Calculated properties

We ran r2SCAN on HSE06 geometries on Mg on Zr's site next to Ta on Zr's site in monoclinic ZrO2 (space group P21/c) (charge -2, spin 1/2, about C1 symmetry, nucleus: Zr with 7 O at 2.07 to 2.26 Å, 3.47 Å from the atom with the most spin) (remark: hardly checked against measurements for such a metal; the isotropic part lacks core polarization; in a test radical the isotropic part was over 25% off the all-electron value) and found that its b(⁹¹Zr) (axial hf coupling, A∥ = a + 2b) is -0.89 MHz.
We ran r2SCAN on La solute atom at the Σ9 (114) symmetric tilt grain boundary about the [1-10] axis in body-centred cubic Mo (solute swapped for a Mo atom 1.5 Å from the plane of the boundary, one per 0.84 nm² of boundary area) (remark: this method missed its lab check) and found that its E_seg relative to a substitutional site in bulk Mo (negative if bound) is -2.21 eV.
When the metal atom (of those within 4 Å) whose 1s level changes most at interstitial H (charge +1) in InGaZnO4 (amorphous, low density, 4.75 g/cm³) is calculated with r2SCAN (remark: such values missed their lab check; a learned potential made the glass; some sites aren't minima in HSE06; some sites include a lasting rearrangement of the glass), the arithmetic mean of the unsigned ⁶⁷Zn quadrupole couplings C_Q (eQV_zz/h) at 12 such zinc sites is 36.2 MHz, the smallest magnitude of C_Q = e²qQ/h for ⁶⁷Zn among 12 sites where the species is Zn is 9.4 MHz, the maximum absolute nuclear quadrupole coupling constant C_Q of zinc-67 among 12 sites where that atom is zinc is 55.7 MHz, the SD (1σ) of abs(C_Q) for ⁶⁷Zn over 12 Zn sites is 16.7 MHz and the magnitude of the ⁶⁷Zn quadrupole coupling constant C_Q (e²qQ/h), mean of 5 sites bonded to 3 O is 50.1 MHz.
When an In atom (bonded to 5 O; 3.29 Å from the defect) at an O vacancy with one H 2.4 Å away (charge -1; as H on metal; the missing O was bonded to 1 In and 3 Zn; the metals nearest to the vacant site are In at 1.7 Å, Zn at 1.8 Å, Zn at 2.0 Å, Zn at 2.3 Å and In at 3.3 Å) in non-crystalline In-Zn oxide of metal composition In:Zn = 1:3 is calculated with r2SCAN (remark: such values missed their lab check, which had only other elements; a learned potential made the glass; it may ionize in a larger cell; metals trap two of the electrons, and in HSE06 such forms are almost never as stable as charge +1), the ¹¹⁵In nuclear quadrupole coupling constant (C_Q) is 319 MHz and the η (EFG) is 0.62.
When gaseous SiMe3(NC4H8) (name: trimethyl(pyrrolidino)silane) is calculated with binary-encounter-Bethe (BEB) theory on G0W0 levels//ωB97X-D3(BJ) (remark: not checked against measurements), the Maxwellian EII rate coefficient at kT_e = 2 eV is 6.7e-16 m³/s, the Maxwellian EII rate coefficient at kT_e = 3 eV is 5.4e-15 m³/s, the Maxwellian EII rate coefficient at kT_e = 5 eV is 3.5e-14 m³/s and the Maxwellian EII rate coefficient at kT_e = 10 eV is 1.9e-13 m³/s.
We ran r2SCAN on Mg at the coincidence interface of Ir(111) with β-Si3N4(0001) (most stable interstitial site, one solute atom per 1.60 nm², matched at 25:3 surface cells, rotated by 30°, Si3N4 strained by 3.2% and 3.2%) (remark: not checked against measurements; an idealized interface, with no sites tried inside the Si3N4) and found that its E_seg relative to a substitutional site in bulk Ir (negative if bound) is -1.62 eV.
When a Ga atom (bonded to 4 O; 3.30 Å from the defect) at interstitial H (charge -1; as H on metal; nearest metals Ga at 1.5 Å, In at 2.3 Å, Ga at 3.2 Å, In at 3.3 Å and Ga at 3.3 Å) in amorphous In-Ga oxide (In:Ga = 1:1) is calculated with LAK on r2SCAN geometries (remark: such values missed their lab check; a learned potential made the glass; usually not the lowest form at this charge), the C_Q(⁷¹Ga) is 11.8 MHz.
We ran rev-vdW-DF2 on the reaction Co(tmeda)Cl2* → Co(tmeda)Cl* + Cl* on Si-terminated CoSi2(111) precovered with 2.7 N(CH3)2 per nm² (1.49 nm² cell, tmeda: tetramethylethylenediamine) (remark: this method missed its lab check on clean surfaces' barriers; only an estimate, as no saddle converged) and found that its transition-state energy referenced to the vapor-phase reactant is -1.64 eV.